DFT results

BiSbTe2Se, 2D sheet by PBEsol+D3(BJ) → EA 4.7 eV
BaTa2O6(11-20) surface (space group P-31m), 5.3 Å film by HSE06 → theoretical VBM–CBM gap 5.9 eV [observed: bulk BaTa2O6 (orthorhombic): band gap = 4.1 eV]
AgCu2AuSn2 (space group C2/c), Mg substitutional on Ag, 1 in 6 by PBEsol → electronic density of states near the Fermi level (within about 0.4 eV) 0.340 states/eV per atom
SnTe5 (space group P2/m), (100) surface, 5.5 Å film by r²SCAN → EA 5.5 eV
Hf7Nb12Mo2W7C21 (space group R3), far pair by rev-vdW-DF2 (remark: doubtful: it includes the strain energy of another functional's geometry) → pair binding energy (negative = bound) 0.927 eV
TiCu2(010) surface (space group Cmcm), 4.5 Å film by SevenNet-l3i5 (machine-learned potential) → surface energy per unit area 1.5 J/m2
La3AlO (space group Cmcm), Zr substitutional on La (15-fold site), 1 in 18 by r²SCAN+rVV10 → electronic density of states near the Fermi level (within about 0.4 eV) 0.768 states/eV per atom
RhNi3Al4(110) surface (space group P4/mmm), 10.2 Å film by PET-OMat-S (machine-learned potential) → surface energy per unit area 1.6 J/m2
V5Ge(100) surface (space group Cmmm), 8.2 Å film by PBEsol → work function Φ 4.9 eV
K2SCl4Br2(101) surface (space group I4/m), 17.0 Å film by PBEsol → theoretical VBM–CBM gap 1.8 eV
WO2F2, Nb substitutional on W in a sheet, 25% Nb by HISS → ionisation energy 10.9 eV
CaCuO2 (space group P4/mmm), Cl substituting for O, 1 in 16 by TM → electronic density of states near the Fermi level (within about 0.4 eV) 0.166 states/eV per atom